DFT results

hybrid DFT (HSE06) run on ordered Cd0.625Hg0.375S (space group P3m1, no. 156) finished: calculated direct band gap = 1.226 eV